Simulation summary

crystal & system & theory & remark & avg. N bond length (N CN = 4, negative polar face) [Å] & avg. N Bader charge (bound to 4 cations, negative polar face) [e] \\
\hline
unsupported (0001) nanosheet of 2 cation layers taken from the wurtzite polymorph of AlN (P6_3mc) & 2 by 2 cell, the positive face taking up 3 F⁻ and the negative face the same number of H⁺ for every 33 Å² & r2SCAN+rVV10 & not checked against measurements & 1.93 & -2.40 \\